With DFT-PBEsol, we obtain for a molybdenum dopant on a titanium site in ordered Hf0.75Ti0.25C [Pmmm, no. 47] (1 in 4) a density of states within about 0.4 eV of the Fermi energy of 0.219 states/eV per atom.
With r2SCAN+rVV10, we obtain for beta-Ti3Au [Pm-3n] a density of states within about 0.4 eV of the Fermi energy of 1.008 states/eV per atom.
With r2SCAN+D3(BJ), we obtain for HfTiV2Si8 [Cm] a density of states within about 0.4 eV of the Fermi energy of 0.427 states/eV per atom and a mixing energy relative to TiVSi4 and HfVSi4 in the Amm2 structure of 13.30 meV atom⁻¹.
Calculations on L10 AuPd [P4/mmm, no. 123] with DFT (LDA) (remark: doubtful) yield a density of states within about 0.4 eV of the Fermi energy of 0.688 states/eV per atom.
With DFT-r2SCAN, we obtain for a neutral Si vacancy (site 3 of 4) in HfTiIr2Si4 [Pm] (32-atom cell) a density of states within about 0.4 eV of the Fermi energy of 0.476 states/eV per atom.
Calculations on a gold dopant on a cobalt site (site 4 of 4) in Cu2Co8TaTi [R3m, no. 160] (12.5% Au) with DFT-PBE yield a density of states within about 0.4 eV of the Fermi energy of 1.118 states/eV per atom, a spin polarisation in the vicinity of the Fermi level of -38.77 %, a total spin moment per cell of 4.806 Bohr magnetons and a largest local magnetic moment (spin contribution) of 1.123 Bohr magnetons.
With DFT-PBEsol, we obtain for a gallium dopant on a tin site in rocksalt SnC (1 in 16) (remark: doubtful) a density of states within about 0.4 eV of the Fermi energy of 0.398 states/eV per atom.
With WC, we obtain for beta-MoTe2 a density of states within about 0.4 eV of the Fermi energy of 0.374 states/eV per atom.
Calculations on Nb3W [Fm-3m] with WC yield a density of states within about 0.4 eV of the Fermi energy of 1.038 states/eV per atom.
With DFT-PBE, we obtain for Cd5Cu2 [P63/mmc, no. 194] a density of states within about 0.4 eV of the Fermi energy of 0.253 states/eV per atom.
Calculations on HfN [P63/mmc] with DFT-r2SCAN (remark: doubtful: the average over energy may be far from the value at the Fermi level itself, and can even change the other way) yield a density of states within about 0.4 eV of the Fermi energy of 0.224 states/eV per atom.
With PBE+D3(BJ), we obtain for a vanadium dopant on a molybdenum site in MoTaSe4 [P-6m2, no. 187] (under -0.75% of biaxial strain in the (0001) plane, 1 in 4) (remark: doubtful) a density of states within about 0.4 eV of the Fermi energy of 0.516 states/eV per atom.
Calculations on an indium dopant on a silicon site in TaSiC2 [P63mc, no. 186] (1 in 8) with DFT-PBE yield a density of states within about 0.4 eV of the Fermi energy of 0.317 states/eV per atom.
With DFT-r2SCAN, we obtain for a neutral cobalt vacancy in CoTiZrSi2 [I-4m2, no. 119] (25-atom cell) a density of states within about 0.4 eV of the Fermi energy of 0.791 states/eV per atom.
With r2SCAN+SOC, we obtain for a zinc dopant on a lithium site in SnPd2Li [Fm-3m, no. 225] (1 in 8) a density of states within about 0.4 eV of the Fermi energy of 0.380 states/eV per atom.
Calculations on NbTiSiGe [Cm, no. 8] with DFT-r2SCAN yield a density of states within about 0.4 eV of the Fermi energy of 0.437 states/eV per atom.
Calculations on Zr3WS2Se6 [P3m1, no. 156] with GFN1-xTB (tight binding) (remark: doubtful: it relaxed to a cell whose proportions differ from the given one's by over 8%) yield a density of states within about 0.4 eV of the Fermi energy of 0.393 states/eV per atom.
With DFT-PBEsol, we obtain for SiGe [Iba2] (remark: doubtful) a density of states within about 0.4 eV of the Fermi energy of 0.159 states/eV per atom.
Calculations on a neutral carbon interstitial in NiSi2 [I4/mcm, no. 140] (under +0.8% of biaxial strain in the (001) plane, 24-atom cell) with DFT-PBEsol yield a density of states within about 0.4 eV of the Fermi energy of 0.312 states/eV per atom.
Calculations on a nickel dopant on a copper site in θ-CuAl2 (1 in 8) with DFT-PBE yield a density of states within about 0.4 eV of the Fermi energy of 0.351 states/eV per atom.
With DFT (LDA), we obtain for NbHfN2 [P-6m2, no. 187] a density of states within about 0.4 eV of the Fermi energy of 0.348 states/eV per atom.
Calculations on a neutral N vacancy (next to 3 Hf and 3 Zr) in HfZr4CN4 [C2/m] (30-atom cell) with DFT-PBE yield a density of states within about 0.4 eV of the Fermi energy of 0.296 states/eV per atom.
With PBE+D3(BJ), we obtain for a bismuth dopant on a niobium site in NbWS2Se2 [P3m1, no. 156] (1 in 4) a density of states within about 0.4 eV of the Fermi energy of 0.267 states/eV per atom.
With PBE+D3(BJ), we obtain for an arsenic dopant on a selenium site (site 1 of 2) in ordered PtS0.5SeTe0.5 [Pm, no. 6] (1 in 8) a density of states within about 0.4 eV of the Fermi energy of 0.285 states/eV per atom.
Calculations on SnSi3Ge4 [Cm] with DFT-PBEsol yield a density of states within about 0.4 eV of the Fermi energy of 0.099 states/eV per atom.
With DFT-r2SCAN, we obtain for the (11-20) surface of breithauptite (NiSb) [P63/mmc] (7.8 Å film) a density of states within about 0.4 eV of the Fermi energy of 0.575 states/eV per atom.
With DFT-PBEsol, we obtain for InIr3CoFe3 [Pmmm, no. 47] a density of states within about 0.4 eV of the Fermi energy of 0.961 states/eV per atom, a spin polarisation in the vicinity of the Fermi level of -32.51 %, a largest local magnetic moment (spin contribution) of 2.942 Bohr magnetons and a mixing energy relative to Fe3Ir4In and Fe3Co4In in the Pmmm structure of -10.29 meV atom⁻¹.
With DFT-PBEsol, we obtain for Bi substituting for Ge in CdCuGe [Ima2] (1 in 8) a density of states within about 0.4 eV of the Fermi energy of 0.350 states/eV per atom.
With DFT-PBEsol, we obtain for a carbon dopant on an oxygen site in BiLa2O2 [I4/mmm, no. 139] (10% C) (remark: doubtful) a density of states within about 0.4 eV of the Fermi energy of 0.326 states/eV per atom.
Calculations on a neutral oxygen interstitial in Zr3CN [R-3, no. 148] (30-atom cell) with DFT (LDA) yield a density of states within about 0.4 eV of the Fermi energy of 0.488 states/eV per atom.
With PBE+D3(BJ), we obtain for a neutral lithium interstitial in ZrTe2 [P-3m1, no. 164] (27-atom cell) a density of states within about 0.4 eV of the Fermi energy of 0.354 states/eV per atom.
With DFT-PBEsol, we obtain for neutral indium on the antimony site (site 4 of 4) in ordered In0.75Ga0.25Sb [R3m, no. 160] (32-atom cell) a density of states within about 0.4 eV of the Fermi energy of 0.174 states/eV per atom.